{"compound": "hydroxyl-covered (0001) face of alpha-Al2O3 bearing 15.3 bridged OH groups per square nanometre", "system": "O atom (bonded to Mo; accepting an H bond from O) of intact adsorbed MoOCl4, adsorbed at an areal density of 0.73/nm²", "method": "r2SCAN ΔSCF on r2SCAN+rVV10 geometries", "remark": "its lab check passed, but had no case like this; a bond of the surface opens; less sure, as electrons probably drifted into a level that the hole pulls down", "O 1s core-electron binding energy (CEBE) from the adsorbate-free substrate's vacuum level on a scale anchored to one measured line [eV]": 535.76, "O 1s BE shift from the substrate signal [eV]": 1.52, "final-state component of the O 1s CLS (referenced to the substrate line) [eV]": -1.62}
{"compound": "TiN(111)/orthorhombic Hf0.5Zr0.5O2/TiN(111) stack", "system": "mean line of the regular O atoms 3 to 5.5 Å from the metal in the orthorhombic Hf0.5Zr0.5O2 in a stack", "method": "LAK ΔSCF on r2SCAN geometries", "remark": "one small model of the interface; the oxide's binding energies are probably too high", "O 1s binding energy relative to the Fermi level, calibrated to one measured line [eV]": 531.51}
{"compound": "Ru(0001) surface with a 1/4 ML p(2×2) oxygen adlayer in hcp hollow sites", "system": "O atom (in C5O5W; bonded to C, and to Ru of the surface; one of 2 alike) of reacted W(CO)6 (split into C5O5W (on Ru) and CO (on Ru)), adsorbed at an areal density of 0.99/nm²", "method": "r2SCAN ΔSCF on r2SCAN+rVV10 geometries", "remark": "its lab check passed, but had no case like this; other products may be lower", "O 1s binding energy (referenced to the Fermi level, calibrated to one measured line) [eV]": 531.33}
{"compound": "bare NiAl(110) surface", "system": "O atom (bonded to S, and to Al of the surface) of intact adsorbed SO2, adsorbed at an areal density of 1.08/nm²", "method": "RPBE ΔSCF on r2SCAN+rVV10 geometries", "remark": "its lab check passed, but had no case like this", "O 1s binding energy (referenced to the Fermi level, calibrated to one measured line) [eV]": 530.89}
{"compound": "α-cristobalite SiO2(101) with 4.9 single silanols per nm²", "system": "surface O atom (bonded to H and Si, and to Y of the adsorbate; 0.1 Å above the adsorbate-free surface's top heavy atom) beside intact adsorbed YCp3, coverage 0.61 per nm²", "method": "r2SCAN ΔSCF on r2SCAN+rVV10 geometries", "remark": "its lab check passed, but had no case like this", "O 1s core-electron binding energy (CEBE) from the adsorbate-free substrate's vacuum level on a scale anchored to one measured line [eV]": 538.73, "O 1s BE shift from the substrate signal [eV]": 0.76, "initial-state component of the O 1s binding energy shift with respect to the substrate line [eV]": 0.75, "final-state component of the O 1s CLS (referenced to the substrate line) [eV]": 0.01}
{"compound": "HfO2(001) (monoclinic, aminated, 3.8 bridging NH2 + 3.8 bridging OH per nm²)", "system": "O atom (bonded to C, and to 2 Hf of the surface) of intact adsorbed acetic acid, adsorbed at an areal density of 0.95/nm²", "method": "r2SCAN ΔSCF on r2SCAN+rVV10 geometries", "remark": "its lab check passed, but had no case like this; the surface is metastable, as it has a lower form; at best metastable, as a reacted form is lower; a bond of the surface opens", "O 1s core-electron binding energy (CEBE) from the adsorbate-free substrate's vacuum level on a scale anchored to one measured line [eV]": 535.93, "O 1s BE shift from the substrate signal [eV]": 1.22, "initial-state component of the O 1s binding energy shift with respect to the substrate line [eV]": 0.39, "final-state component of the O 1s CLS (referenced to the substrate line) [eV]": 0.83}
{"compound": "hydroxylated (001) face of anatase-phase TiO2 bearing 4.7 terminal OH groups per square nanometer", "system": "surface O atom (bonded to Ti; accepting an H bond from N, accepting 2 H bonds from O; 0.2 Å below the adsorbate-free surface's top heavy atom) beside reacted NH3 (turned into NH4 (with H from the slab, with no bond to the surface)), adsorbed at an areal density of 0.78/nm²", "method": "PBEsol ΔSCF on r2SCAN+rVV10 geometries", "remark": "the real surface's full reconstruction is left out; other products may be lower", "O 1s core-electron binding energy (CEBE) from the adsorbate-free substrate's vacuum level on a scale anchored to one measured line [eV]": 535.45, "O 1s BE shift from the substrate signal [eV]": -0.24}
{"compound": "clean NiSi(010) slab (Miller indices referred to the Pnma cell with b shortest)", "system": "O atom (in C4H10AlO; bonded to C and Al, and to Si of the surface) of reacted AlMe2(OiPr) (split into C4H10AlO (on Ni and Si) and CH3 (on Si)), adsorbed at an areal density of 0.44/nm²", "method": "r2SCAN ΔSCF on r2SCAN+rVV10 geometries", "remark": "its lab check passed, but had no case like this; the thin slab distorts; the surface is metastable, as it has a lower form; other products may be lower", "O 1s binding energy (referenced to the Fermi level, calibrated to one measured line) [eV]": 532.54}
{"compound": "TiN(111) with a mixed O/OH termination (O:OH = 2:1) filling all sites of the next N layer", "system": "surface O atom (bonded to 3 Ti; accepting an H bond from N; 0.1 Å below the adsorbate-free surface's top heavy atom) beside reacted N2H4 (turned into H5N2 (with H from the slab, with no bond to the surface)), adsorbed at an areal density of 1.08/nm²", "method": "PBEsol ΔSCF on r2SCAN+rVV10 geometries", "remark": "its lab check passed, but had no case like this; an idealized termination; other products may be lower", "O 1s binding energy (referenced to the Fermi level, calibrated to one measured line) [eV]": 530.44}
{"compound": "InGaZnO4 (amorphous, 6.9 surface OH per nm²)", "system": "surface O atom (bonded to 2 H and Zn; donating an H bond to Cl, donating an H bond to O; 0.2 Å below the adsorbate-free surface's top heavy atom) beside reacted HCl (split into Cl (on In) and H (on O)), adsorbed at an areal density of 0.86/nm²", "method": "HSE06 ΔSCF on r2SCAN+rVV10 geometries", "remark": "its lab check passed, but had no case like this; one small patch, and a learned potential made the glass; the surface is metastable, as it has a lower form; other products may be lower", "O 1s core-electron binding energy (CEBE) from the adsorbate-free substrate's vacuum level on a scale anchored to one measured line [eV]": 537.45, "O 1s BE shift from the substrate signal [eV]": 2.92}
{"compound": "a-Ta2O5 between two TiN(001) contacts (5.2 extra O/nm²)", "system": "O atom (bonded to 2 Ta at 1.86 to 1.92 Å with an angle of 154°; 4.0 Å into the amorphous Ta2O5 from the electrode's outer plane) in a stack", "method": "LAK ΔSCF on r2SCAN geometries", "remark": "atoms' shifts narrowly missed their lab check; one small model of the interface; the oxide's binding energies are probably too high", "O 1s binding energy relative to the Fermi level, calibrated to one measured line [eV]": 530.40}
{"compound": "monoclinic ZrO2(-111) hydroxylated to 4.5 bridged OH groups/nm²", "system": "surface O atom (bonded to 3 Zr, and to Si of the adsorbate; 0.7 Å below the adsorbate-free surface's top heavy atom) beside reacted SiH2I2 (split into SiH2 (on O and Zr), I (on Zr) and I (with no bond to the surface)), adsorbed at an areal density of 0.75/nm²", "method": "HSE06 ΔSCF on r2SCAN+rVV10 geometries", "remark": "its lab check passed, but had no case like this; other products may be lower", "O 1s core-electron binding energy (CEBE) from the adsorbate-free substrate's vacuum level on a scale anchored to one measured line [eV]": 535.76, "O 1s BE shift from the substrate signal [eV]": 1.12}
{"compound": "Si(100)-(2×1):H,OH with one of each on every dimer and all OH along the same edge of the row", "system": "surface O atom (bonded to H and Si, and to Hf of the adsorbate; level with the adsorbate-free surface's top heavy atom; one of 2 alike) beside intact adsorbed HfF4, adsorbed at an areal density of 0.85/nm²", "method": "HSE06 ΔSCF on r2SCAN+rVV10 geometries", "remark": "its lab check passed, but had no case like this", "O 1s core-electron binding energy (CEBE) from the adsorbate-free substrate's vacuum level on a scale anchored to one measured line [eV]": 537.45}
{"compound": "(0001) face of beta-Si3N4 bearing 6.0 NH2 and 6.0 NH species per square nanometre", "system": "O atom (in C6O6W; bonded to C; 4.3 Å above the adsorbate-free surface's top heavy atom; one of 4 alike) of reacted W(CO)6 (turned into C6H2NO6W (with NH2 from the slab, on Si)), adsorbed at an areal density of 0.67/nm²", "method": "r2SCAN ΔSCF on r2SCAN+rVV10 geometries", "remark": "its lab check passed, but had no case like this; other products may be lower", "O 1s core-electron binding energy (CEBE) from the adsorbate-free substrate's vacuum level on a scale anchored to one measured line [eV]": 537.23}
{"compound": "bare W(110)", "system": "O atom (bonded to H and C, and to W of the surface) of intact adsorbed BuOH, coverage 0.88 per nm²", "method": "RPBE ΔSCF on r2SCAN+rVV10 geometries", "remark": "its lab check passed, but had no case like this", "O 1s binding energy (referenced to the Fermi level, calibrated to one measured line) [eV]": 533.49}
{"compound": "Y2O3(111) (bixbyite, hydroxylated, bridging OH: 3.1 nm⁻²)", "system": "surface O atom (bonded to 3 Y, and to Si of the adsorbate; level with the adsorbate-free surface's top heavy atom) beside the adsorbed product of the step O-H* + SiMe3(NMe2) → O-SiMe3* + HNMe2, adsorbed at an areal density of 0.52/nm²", "method": "PBEsol ΔSCF on r2SCAN+rVV10 geometries", "remark": "its lab check passed, but had no case like this; the product may have lower forms", "O 1s core-electron binding energy (CEBE) from the adsorbate-free substrate's vacuum level on a scale anchored to one measured line [eV]": 534.55, "O 1s BE shift from the substrate signal [eV]": 1.41}
{"compound": "TiN(001)/a-HfO2/TiN(001) stack", "system": "O atom (bonded to 2 Hf at 2.00 Å and 1 Ti at 2.04 Å; 2.9 Å from the defect's centre; 2.0 Å into the amorphous HfO2 from the electrode's outer plane) at O on N's site (in the electrode's outer plane) in a stack", "method": "r2SCAN ΔSCF", "remark": "atoms' shifts narrowly missed their lab check; one small model of the interface; the stack has a lower, rebuilt form; the oxide's binding energies are probably too high", "O 1s binding energy relative to the Fermi level, calibrated to one measured line [eV]": 530.97}
{"compound": "bare Al(111)", "system": "O atom (bonded to Mo, and to Al of the surface; one of 2 alike) of intact adsorbed MoO2Cl2, coverage 0.91 per nm²", "method": "PBEsol ΔSCF on r2SCAN+rVV10 geometries", "remark": "its lab check passed, but had no case like this; partly dissociated, with a bond stretched by over 18%; at best metastable, as a reacted form is lower", "O 1s binding energy (referenced to the Fermi level, calibrated to one measured line) [eV]": 529.74}
{"compound": "bare GaAs(110)", "system": "O atom (in O2; bonded to O, and to As of the surface) of reacted O3 (split into O2 (on As and Ga) and O (on Ga)), coverage 0.74 per nm²", "method": "PBEsol ΔSCF on r2SCAN+rVV10 geometries", "remark": "its lab check passed, but had no case like this; other products may be lower; less sure, as electrons probably drifted into a level that the hole pulls down", "O 1s core-electron binding energy (CEBE) from the adsorbate-free substrate's vacuum level on a scale anchored to one measured line [eV]": 536.44}
{"compound": "orthorhombic Hf0.5Zr0.5O2 between W(001) electrodes with 6.0 more O per nm²", "system": "O atom (bonded to 2 Hf at 2.13 to 2.18 Å and 2 Zr at 2.25 to 2.30 Å; 4.1 Å into the orthorhombic Hf0.5Zr0.5O2 from the electrode's outer plane that the polarization points towards) in a stack", "method": "PBEsol ΔSCF on r2SCAN geometries", "remark": "atoms' shifts narrowly missed their lab check; one small model of the interface; the stack has a lower, rebuilt form; the oxide's binding energies are probably too high", "O 1s binding energy relative to the Fermi level, calibrated to one measured line [eV]": 530.82}
{"compound": "Rh(111) (clean surface)", "system": "O atom (bonded to C) of intact adsorbed COS, adsorbed at an areal density of 1.01/nm²", "method": "r2SCAN ΔSCF on r2SCAN+rVV10 geometries", "remark": "its lab check passed, but had no case like this; at best metastable, as a reacted form is lower", "O 1s binding energy (referenced to the Fermi level, calibrated to one measured line) [eV]": 532.63}
{"compound": "distorted cubic TaN(100) without adsorbates", "system": "O atom (in OH; bonded to H, and to Ta of the surface; donating an H bond to O; one of 2 alike) of reacted H2O2 (split into 2 × OH (on Ta)), adsorbed at an areal density of 0.65/nm²", "method": "PBEsol ΔSCF on r2SCAN+rVV10 geometries", "remark": "its lab check passed, but had no case like this; the thin slab distorts; the surface is metastable, as it has a lower form; the slab is probably too thin, so it may be 0.4 eV off; other products may be lower", "O 1s binding energy (referenced to the Fermi level, calibrated to one measured line) [eV]": 530.98}
{"compound": "(0001)-oriented wurtzite-phase ZnO, surface-hydroxylated to 5.6 bridging OH groups/nm²", "system": "surface O atom (bonded to H and Zn, and to Al of the adsorbate; 0.7 Å above the adsorbate-free surface's top heavy atom) beside the adsorbed product of the step O-H* + AlCl3 → O-AlCl2* + HCl, adsorbed at an areal density of 0.92/nm²", "method": "HSE06 ΔSCF on r2SCAN+rVV10 geometries", "remark": "its lab check passed, but had no case like this; the slab has an unscreened polarization field; the slab's own field lowers the top's lines by roughly 0.2 eV against the substrate's; the product may have lower forms", "O 1s core-electron binding energy (CEBE) from the adsorbate-free substrate's vacuum level on a scale anchored to one measured line [eV]": 535.73, "O 1s BE shift from the substrate signal [eV]": 2.62}
{"compound": "Ir(111), with a quarter layer of O in fcc hollows (2×2)", "system": "surface O atom (bonded to Ir, and to C and Si of the adsorbate; 1.1 Å above the adsorbate-free surface's top heavy atom) beside reacted SiMe3(NMe2) (split into C4H12NSi (on Ir and O) and CH3 (on O)), coverage 0.98 per nm²", "method": "r2SCAN ΔSCF on r2SCAN+rVV10 geometries", "remark": "its lab check passed, but had no case like this; other products may be lower", "O 1s binding energy (referenced to the Fermi level, calibrated to one measured line) [eV]": 532.42}